[PBE] Mg₄HfTiO₈ (C2/m, No. 12): calculated widest gap in the density of states around E_F = 2.951 eV, calculated E_gap (HOMO-LUMO) = 2.951 eV
[r2SCAN+rVV10] NaLiTaNbO6 (R3): calculated widest gap in the density of states around E_F = 3.697 eV, calculated E_gap (HOMO-LUMO) = 3.697 eV